{"formula": "Pd9Cd2In", "sg": "P-3m1", "xc": "PBEsol", "volume [Å³ per atom]": 15.5}